Calculated properties

| Crystal | Space group | System | Method | Remark | Result |
|---|---|---|---|---|---|
| hydroxylated (-111) surface of monoclinic HfO2, with 2.3 terminal and 2.3 bridging OH per nm², after 3.1 OH per nm² have been exchanged for Cl | - | one impact of a neutral 25 eV Ar atom, along the surface normal, aiming point 0.1 Å from the uppermost Hf atom, trajectory missing O at the top by 1.87 Å and Hf 1.0 Å below the top by 0.10 Å, 0 K slab, depth d > 0 below the host's highest atom, d < 0 above it | r2SCAN molecular dynamics | the total energy wasn't well conserved; one trajectory, not a mean | increase in potential energy at t = 36.8 fs 12.01 eV; increase in potential energy at t = 47 fs 3.03 eV; increase in potential energy at t = 56 fs 3.94 eV; increase in potential energy at t = 65 fs 5.07 eV; increase in potential energy at t = 74 fs 5.86 eV; increase in potential energy at t = 114.5 fs 9.38 eV |
| gas-phase ligand-exchange reaction InH(CH3)2 + SiH4 → InH2(CH3) + SiH3CH3 | - | - | ωB97X-D3(BJ) | - | singlet TS entropy relative to isolated reactants (T = 298 K, p = 1 bar) -152.0 J/(mol K); zero-point vibrational energy contribution to the enthalpy of activation from separated reactants along the singlet path 10.1 kJ/mol |
| cubic CTa | - | defect pair of a Ta vacancy and a Zr substitutional on Ta (V_Ta–Zr_Ta), in the energetically most favorable arrangement on its migration route | RPBE | a rival form or path lies close; not checked against measurements | trace of the relaxation volume tensor 0.5 Å^3 |
| one Si atom on free-standing graphene with a single C vacancy whose 3 rim atoms are replaced by N | - | - | r2SCAN+rVV10 | only between two bound sites, not for getting free; leaving the opening costs more | ZPE correction to the penetration barrier, from the adsorbed state 0.03 eV |
| polar orthorhombic (Pca21) Hf0.5Zr0.5O2 with Ba on 3.12% of the cation sites and compensating vacancies on 1.56% of the O sites | - | (111)-oriented film at -1% epitaxial strain, biaxial, one Zr16Hf15BaO63 special quasirandom structure, uniform switching through the Pbcm phase, oxygen ions passing through the cation planes | r2SCAN+rVV10 | this method missed its lab check; real films switch at far lower fields | intrinsic coercive field for forward switching, from the steepest slope of the energy path 16.8 MV/cm; E_c (intrinsic, max. path slope, backward) 16.0 MV/cm |
| GaN | - | Be substitutional on Ga (Be_Ga), charge 0, spin 1/2, about C3v symmetry, nucleus: Ga with 4 N at 1.95 Å, 2.98 Å from the atom with the most spin | HSE06 | the isotropic part lacks core polarization | smallest-magnitude principal value of the ⁶⁹Ga hyperfine tensor -4.67 MHz; gallium-69 hyperfine parameter along the principal axis of second-strongest coupling -5.67 MHz; principal value of A(⁶⁹Ga) with the greatest magnitude -5.67 MHz |
| parallel GaS bilayer in AbbA AbbA stacking | - | biaxial strain of +2%, stacking sequence read from the bottom up, capital letters denote anions | LDA | not checked against measurements | ΔE vs. AbbA BccB stacking 58.52 meV per unit cell; vertical distance between the nearest atomic planes of adjacent layers 3.727 Å |
| bare anatase-phase TiO2 (101) substrate | - | C atom (bonded to 2 H, C and S) of intact adsorbed EtSH, surface coverage 0.86 nm⁻² | PBEsol ΔSCF on r2SCAN+rVV10 geometries | not checked against measurements | ΔE_B(C 1s) vs. C bonded to 2 H, C and S in the free CH3CH2SH molecule -0.59 eV |
| Si3H8(ads) → SiH3SiHSiH3(ads) + H(ads) on acac-precovered (1.9 nm⁻²) Ni/Si-terminated NiSi(111) | - | 1.54 nm² cell, acac: acetylacetonate | harmonic transition-state theory on rev-vdW-DF2 | this method missed its lab check on clean surfaces' barriers | log10 of the reverse rate constant in s⁻¹ at 300 °C, per site at unit coverages 3.6 |
| diamond (C) | - | defect pair of a substitutional S impurity and a substitutional Al impurity (S_C–Al_C), lowest-energy configuration for each charge state | DD-r2SCAN | - | (+1/0) defect level above the top of the valence band 4.10 eV; pressure dependence of the (+1/0) level above E_V, d(E_T − E_V)/dP 9 meV/GPa; shift per unit pressure of the (+1/0) trap depth measured from the conduction band edge, E_C − E_T -4 meV/GPa |
| Ca/Zr co-substituted wurtzite GaN with cation-site fractions of 16.7% Ca and 16.7% Zr | - | (0001) thin film under 0% biaxial strain, one quasirandom Ga32Ca8Zr8N48 supercell | r2SCAN+rVV10 | not checked against measurements | longitudinal wave velocity along the c axis at constant electric displacement 6.63 km/s |
| Si-terminated bare CoSi2(111) surface (outermost trilayer Si-Co-Si) | - | In atom (bonded to 3 C, and to Co of the surface) of intact adsorbed InMe3, surface coverage 0.91 nm⁻² | RPBE ΔSCF on r2SCAN+rVV10 geometries | its lab check passed, but had no case like this; its calibration, in a metal, may not carry over; at best metastable, as a reacted form is lower | In 3d5/2 BE (vs. E_F, one-point calibration to experiment) 442.47 eV |
| Si2Ti | Fddd, orthorhombic | Ru randomly substituted for Ti, defect-to-lattice-site ratio 2.9:100, corresponding to 9% of the titanium positions | PBEsol | - | typical nearest-neighbor distance d(Ru–Ru) 4.37 Å; typical nearest-neighbor distance from Ru to Ti 3.16 Å; typical nearest-neighbor distance from Ru to Si 2.50 Å; typical nearest-neighbor distance d(Ti–Ti) 3.15 Å; typical nearest-neighbor distance from Ti to Si 2.52 Å; typical nearest-neighbor distance d(Si–Si) 2.50 Å |
| amorphous Ga2O3 | - | Ga atom (bonded to 5 O; 3.58 Å from the defect) at an O vacancy (charge +2; the missing O was bonded to 3 Ga; nearest metals Ga at 1.9 Å, Ga at 1.9 Å, Ga at 2.0 Å, Ga at 3.1 Å and Ga at 3.2 Å) | HSE06 on r2SCAN geometries | such values missed their lab check; a learned potential made the glass | ⁷¹Ga NMR quadrupolar coupling parameter C_Q -17.6 MHz |
| gas-phase formation of SiHCl2OC(CH3)(O) and HCl from SiHCl3 and CH3C(O)OH by protonolysis | - | - | PBE0-D3(BJ)//ωB97X-D3(BJ) | - | reaction enthalpy ΔH_r (298 K) 5.7 kJ/mol |
| amorphous In-Ga-Zn oxide (In:Ga:Zn = 2:3:1) | - | Ga atom (bonded to 5 O; 3.67 Å from the defect) at interstitial H (charge -1; as H on metal; nearest metals In at 1.7 Å, In at 3.0 Å, Ga at 3.1 Å, Ga at 3.3 Å and Ga at 3.6 Å) | r2SCAN | not checked against measurements; a learned potential made the glass; usually not the lowest form at this charge; without the cell's charged background, about 0.2 eV higher per unit of positive charge; with the core hole its sign may differ | initial-state contribution to the Ga 1s binding energy shift from the average over Ga atoms in the defect-free film 0.42 eV; change in the atom's initial-state Ga 1s binding energy on introducing the defect -0.08 eV |
| (010) surface of YF3 with one extra YF3 unit | - | reaction Y(CH3)2* + F* → YF(CH3)2(g) at the added Y atom (originally bonded to 6 F), simulation cell with a 1.66 nm² cross-section parallel to the surface | r2SCAN+rVV10 | not checked against measurements | desorption energy of the etching product 3.13 eV |
| amorphous HfAl2O5 | - | reaction Al-O + HCl → Al-Cl + H-O of one molecule with one Al-O bond, at one 1.8 Å bond picked for a low transition state and for a low product, with the attacked Al bonded to 4 O, and the leaving O to 3 Al at angles of 120° and 131° to the bond, before the molecule comes | r2SCAN+rVV10 | a learned potential made the glass | attacked-Al Bader charge 2.50 e; QTAIM charge of the leaving O atom -1.67 e |
| amorphous In-Zn oxide (In:Zn = 2:1) | - | In atom (bonded to 6 O at 2.15 to 2.22 Å), defect-free, quenched sample 4 | r2SCAN with semicore states | such values missed their lab check, which had only other elements; a learned potential made the glass | ¹¹⁵In quadrupole coupling C_Q (eQV_zz/h) -120 MHz |
| amorphous In-Ga-Zn oxide (In:Ga:Zn = 3:1:2) | - | In atom (bonded to 6 O; 3.95 Å from the defect) at interstitial H (charge -1; as a hydroxyl; nearest metals Ga at 2.3 Å, In at 2.6 Å, In at 2.8 Å, In at 2.8 Å and Ga at 3.0 Å) | HSE06 on r2SCAN geometries | such values missed their lab check, which had only other elements; a learned potential made the glass; it may ionize in a larger cell; metals trap two of the electrons, and in HSE06 such forms are almost never as stable as charge +1 | ¹¹⁵In quadrupole coupling C_Q (eQV_zz/h) -96 MHz |
| interstitial hydrogen just below the ruthenium (10-11) surface | - | weakest-bound H at 10.6 atoms/nm² (7/cell), most stable site at 2.15–4.3 Å depth, others still adsorbed | rev-vdW-DF2 | - | lowest of the three vibrational frequencies of H (host atoms fixed) 838 1/cm; wavenumber ν̃ of the second highest of three localised hydrogen vibrations in a static lattice 954 1/cm; H vib. freq. (fixed host, max. of 3 modes) 985 1/cm |
| Ir(CH2CHCH2)(CO)3* → Ir(CH2CHCH2)(CO)2* + CO* on NH/Ir(211) (NH precoverage = 7.7 nm⁻²) | - | 1.82 nm² of surface per periodic cell | rev-vdW-DF2 | this method missed its lab check on clean surfaces' barriers; an adsorbed state may be short-lived; it may split as it lands | reaction barrier measured from the adsorbed reactant 0.01 eV |
| interstitial H near the amorphous SiO2/β-Ga2O3(-201) interface | - | 5.2 Å into the β-Ga2O3 from interface 2, bonded to 1 O at charge +1, bonded to 2 Ga at charge -1 | HSE06 | one site in one model; the H stays a proton, with its electrons on the stack's own atoms; its depth differs with its charge; this method missed its lab check | Hubbard U of the defect level, U_eff, with q = 0 as the middle charge state -1.49 eV |
| aqueous-phase Si-C oxidation of Si(OH)2F-CH2SiH3 (cluster model of either SiC or SiCO) by HO2⁻ | - | 3 extra explicit H2O, [etchant] = 1 M, multistep oxidation pathway | r2SCAN-D4/SMD//B3LYP-D4 | this method missed its lab check | free energy of the pre-reaction complex with respect to the isolated reactants at 25 °C -22.7 kJ/mol; Gibbs energy of activation Δ‡G for TS1 measured from the isolated reactants (formation of the Si-O bond, 25 °C) 9.5 kJ/mol; G_rel of the intermediate (adduct, 25 °C, separated reactants as reference) -10.2 kJ/mol; G(TS2) − G(separated reactants), C–O forming, Si–C breaking, O–O breaking, H transfer, 25 °C 46.6 kJ/mol; ΔG(separated reactants → product complex) at 25 °C -323.4 kJ/mol |